crystal; symmetry; system; observed; method; remark; result
CRh3Y; Pm-3m, no. 221; -; -; DFT-r2SCAN; -; "imaginary part of the interband dielectric function averaged over 800–2500 nm 25.4; mean absorption cross section per unit volume of a small sphere in water at wavelengths from 700 to 1350 nm 3.6 μm² per μm³; mean absorption cross section per unit volume of a small sphere in water at wavelengths from 400 to 700 nm 11.1 μm² per μm³"
As2GeSi; P6_3/mmc, no. 194; -; -; r2SCAN+rVV10; -; volume per atom 23.3 Å3/atom
HfNiS2; P6_3mc, no. 186; -; -; r2SCAN+rVV10; -; formation enthalpy -1.33 eV/atom
K2LuO8RbV2; P-3m1, no. 164; -; -; DFT-r2SCAN; -; "electron effective mass for density of states calculations 2.81 mₑ; m*_e along the lightest axis 1.47 mₑ; heaviest principal electron mass 3.48 mₑ; interband spacing to the next-higher band at the electron band edge 0.00 eV; valence-band DOS effective mass 12.49 mₑ; minimum eigenvalue of the hole effective-mass tensor 4.12 mₑ"
LiZnSi; P-6m2; -; -; r2SCAN+rVV10; -; magnetic moment per atom 0.00 μB per atom
N3Ta2; P-4m2, no. 115; wavelength: 633, thickness: 10; -; PBEsol, from the optical spectrum; -; conduction-electron plasma energy 4.00 eV
matlockite-type BaClF; P4/nmm; -; -; DFT-r2SCAN; -; "high-frequency dielectric constant 2.81; frequency of the lowest Γ-point optical mode 82 cm⁻¹; ω_max(Γ) with LO–TO splitting 337 cm⁻¹; average frequency of the IR-active modes 140 cm⁻¹"
Al2BeS4; I-4, no. 82; -; -; DFT-HSE06; -; calculated band-gap energy 3.93 eV
Rh3YZn2; P6/mmm, no. 191; -; -; DFT-r2SCAN; -; "maximum phonon frequency ω_max at the Gamma point (no NAC) 299 cm⁻¹; minimum optical vibrational frequency -40 cm⁻¹"
CMoNSc; P6_3mc, no. 186; -; -; DFT-r2SCAN; -; volume per atom 10.6 Å3/atom
CaSnP2S6; Pc; -; -; r2SCAN+rVV10; -; magnetic moment per atom 0.00 μB per atom
LiLa2FeO6; R-3; -; -; r2SCAN+U; -; "electron effective mass for density of states calculations 2.42 mₑ; closest approach in energy of the next band to the lowest conduction band in the vicinity of the CBM 0.23 eV; m*_e along the lightest axis 2.01 mₑ; heaviest principal electron mass 2.88 mₑ; interband spacing to the next-higher band at the electron band edge 0.31 eV; valence-band DOS effective mass 4.10 mₑ"
KTaTe2; P6_3/mmc, no. 194; -; -; HSE06+D3; -; calculated band-gap energy 1.05 eV
Ag2BiInTe4; I-42m; -; -; r2SCAN+rVV10; -; formation enthalpy -0.16 eV/atom
BiO4P; P3_221, no. 154; -; BiO4P (monoclinic, P21/c): formation enthalpy -1173 kJ/mol; DFT-r2SCAN; -; formation enthalpy -2.08 eV/atom
C15 YIr2; Fd-3m; -; -; phonons alone in PBEsol, at 300 K; -; 300 K mean free path of conduction electrons 3.9 nm
LiPS4Zn; I-4, no. 82; -; -; DFT-r2SCAN; without LO-TO splitting; maximum zone-center phonon frequency (no LO-TO splitting) 548 cm⁻¹
CFO3RbSn; Cm, no. 8; -; -; DFT-r2SCAN; -; volume per atom 17.9 Å3/atom
Bi3Pa2SiTh3; P6_3/mcm, no. 193; -; -; r2SCAN+rVV10; -; volume per atom 27.9 Å3/atom
L12 LaPb3; Pm-3m; -; -; DFT-r2SCAN; -; minimum over directions of the r2SCAN phonon-limited resistivity ρ at room temperature 23.70 uOhm cm
CuO2Rh; P6_3/mmc, no. 194; temperature: 300; -; Boltzmann equation in r2SCAN; -; κ_l,avg at room temperature (r²SCAN) 85.3 W m⁻¹ K⁻¹
Lu2SiO4(CN2); Pnma; -; -; DFT-r2SCAN; -; "mass density 5.74 g/cm³; cohesion energy 6.69 eV/atom"
Hf2InTa5; P4/mmm, no. 123; -; -; isotropic Eliashberg theory in PBEsol; -; superconducting transition temperature from isotropic Eliashberg theory 6.4 K
E-type O7Si2Tb2; Pnma, no. 62; -; -; DFT-r2SCAN; 4f levels left out; calculated min. direct gap 5.84 eV